DFT results

Within LAK on r²SCAN geometries, an O atom (bonded to 1 In, 1 Ga and 2 Zn; 3.47 Å from the defect) at interstitial H (charge +1; as a hydroxyl; nearest metals Zn at 2.4 Å, Zn at 2.5 Å, Zn at 2.7 Å, In at 3.1 Å and Ga at 3.4 Å) in low-density non-crystalline InGaZnO4 (mass density 5.53 g/cm³) (remark: such values missed their lab check; a learned potential made the glass; includes a lasting rearrangement of the glass) is found to have a ¹⁷O QCC (C_Q) of -3.16 MHz.